DFT results

IrAs0.75P2.25 (space group Im-3), random alloy by DFT (r2SCAN) => formation enthalpy -0.66 eV per atom
Ba$_{4}$B$_{2}$ON$_{4}$ (space group Cmce), $\mathrm{H_{i}}$ by hybrid DFT (HSE06) => (+/−) level relative to the valence band maximum 2.43 eV, (+/−) level's depth below the conduction band minimum 1.58 eV
RhMgSr$_{2}$O$_{6}$(110) (space group I4/m), terminated by Sr$_{2}$O$_{2}$ over O, from the bulk band edges by hybrid DFT (HSE06) => ionisation energy 5.21 eV
melilite-type ZnBa$_{2}$Ge$_{2}$OS$_{6}$(100), terminated by S over Ba by DFT (r2SCAN) => E − E$_{VBM}$ of occupied surface states 0.60 eV, isotropic surface stress f (tensile positive) 0.9 N/m
barium zinc oxide (BaZnO$_{2}$) (space group P3$_{1}$21), $\mathrm{Zn_{i}}$ by hybrid DFT (HSE06) (remark: further charges may be stable) => (2+/0) level relative to the valence band maximum 2.98 eV, (2+/0) level's depth below the conduction band minimum 0.96 eV
GaMnFe$_{2}$(111) (space group P4/mmm), terminated by GaMnFe2 over GaMnFe2 by DFT (r2SCAN) => surface formation energy 1.82 J/m2
C6H8CoO4 (space group C2/c), neutral H vacancy, site 8f at 0.23 0.2 0.28, H-rich by r2SCAN+rVV10 => defect formation energy (no ionic relaxation) 2.34 eV, Δμ$_{tot}$ -1 μB
ThHTeBr (space group R3m) by r2SCAN+rVV10 => volume per atom 26.4 Å³/atom
Sr2PdCu (space group R3m) by r2SCAN+rVV10 => Pd–Cu nearest-neighbor distance 2.51 angstrom, Sr–Cu nearest-neighbor distance 3.18 angstrom, Sr–Pd nearest-neighbor distance 3.18 angstrom
wurtzite gallium(III) nitride (space group P6$_{3}$mc), $\mathrm{Fe_{Ga}}$–$\mathrm{Ga_{i}}$ by hybrid DFT (HSE06) (remark: Fe_Ga–Ga_i(+2) has rearranged away from the named sites) => pair binding energy for $\mathrm{Fe_{Ga}}^{0}$ + $\mathrm{Ga_{i}}^{2+}$ ⇌ ($\mathrm{Fe_{Ga}}$-$\mathrm{Ga_{i}}$)$^{2+}$ (> 0 is attractive) 3.18 eV
2H-molybdenum(IV) sulfide (space group P6$_{3}$/mmc), $\mathrm{Al_{Mo}}$ by r2SCAN+rVV10 with HSE06 band edges (remark: further charges may be stable) => (0/−) level relative to the valence band maximum 0.43 eV, (0/−) level's depth below the conduction band minimum 1.05 eV
C$_{6}$H$_{4}$Ag$_{2}$N$_{8}$ (space group Pna2$_{1}$), $\mathrm{V_{H}}$, Wyckoff site 4a, x = 0.15, y = 0.78, z = 0.26 by r2SCAN+rVV10 with HSE06 band edges => zero-phonon line for electron capture in charge state 0 1.43 eV, lattice reorganization energy λ (e⁻ capture, initial q = 0) 0.92 eV, mean phonon energy of the q → q − 1 electron-capture transition with q = 0 37 meV, classical electron capture barrier for charge state 0 0.07 eV
α-quartz SiO2 (space group P3221), As on Si's site next to interstitial O by hybrid DFT (HSE06) (remark: the host may rearrange around As_Si–O_i(-3); As_Si–O_i(-3) may not be converged) => pair binding energy for E$_{F}$ at the CBM (> 0 is attractive) -0.96 eV
Al17O21N3 (space group P1), O vacancy, site 1a at 0.84 0.58 0.82 by r2SCAN with HSE06 band edges (remark: further charges may be stable) => (2+/+) level relative to the valence band maximum 2.20 eV, (2+/+) level's depth below the conduction band minimum 3.67 eV, (+/0) level relative to the valence band maximum 2.80 eV, (+/0) level's depth below the conduction band minimum 3.06 eV
BaGaBO$_{3}$F$_{2}$ (space group P6$_{3}$/m), $\mathrm{Be_{B}}$, at the defect's most favorable μ limit by r2SCAN with HSE06 band edges => charge-state 0 formation energy (E$_{F}$ at the VB maximum) 2.42 eV, charge-state -1 formation energy (E$_{F}$ at the VB maximum) 4.64 eV
monoclinic zirconium oxide (space group P2$_{1}$/c), $\mathrm{N_{O}}$–$\mathrm{Ta_{Zr}}$ by PBE0 (remark: N_O–Ta_Zr(+6) may not be converged) => pair binding energy for $\mathrm{N_{O}}^{5+}$ + $\mathrm{Ta_{Zr}}^{+}$ ⇌ ($\mathrm{N_{O}}$-$\mathrm{Ta_{Zr}}$)$^{6+}$ (> 0 is attractive) -1.12 eV
MgSeO$_{3}$·2H$_{2}$O(011) (space group P2$_{1}$/c), terminated by OH (out of O$_{2}$H) over 2 H, O (out of O$_{2}$H) and O, from the bulk band edges by DFT (r2SCAN) => EA 1.21 eV
Bi2MoO4(TeO3)2 (space group C2/c) by r2SCAN+rVV10 => layer thickness between outermost atomic planes 5.35 angstrom, interlayer distance in the bulk crystal 6.26 angstrom, distance of closest approach between atoms of different layers 2.78 angstrom
Sn$_{2}$BaO$_{3}$(010) (space group C2/c), terminated by 2 Sn over 2 O, from the bulk band edges by hybrid DFT (HSE06) => ionisation energy 3.91 eV
3R-tungsten disulphide (space group R3m), self-localized hole by r2SCAN+rVV10 (remark: no self-trapped carrier was found) => polaron self-trapping energy 0.00 eV
CdSiAsP (space group I2$_{1}$2$_{1}$2$_{1}$), $\mathrm{Ce_{Cd}}$, at the defect's most favorable μ limit by r2SCAN with HSE06 band edges => defect formation enthalpy with the Fermi energy at midgap 1.99 eV
Cu2SiSe2S (space group Cmc21), (110) surface, ending in SiSeS over Cu by DFT (r2SCAN) => surface formation energy 0.35 J/m2
magnesium dibromide (MgBr$_{2}$) (space group P$\bar{3}$m1), (01$\bar{1}$3) surface, terminated by Br over Mg by r2SCAN+rVV10 => calculated band gap at the surface 5.12 eV
CoCl2·H2O (space group Pna21), (110) surface, ending in H over H and O, from the bulk band edges by hybrid DFT (HSE06) => EA 2.83 eV